DFT results

PET-MAD-S 1.6 (machine-learned potential) gives In2Ge2Ga2Te3Se3 (Amm2) (remark: doubtful: the cell and its end members may not have kept one structure) an energy of mixing from InGeGaTe3 and InGeGaSe3 in the I4mm structure of 16.86 meV/atom.
WC gives In2Ge2Ga2Te5Se (Amm2) (remark: doubtful: it includes the strain energy of another functional's geometry) an energy of mixing from InGeGaTe3 and InGeGaSe3 in the I4mm structure of 13.47 meV/atom.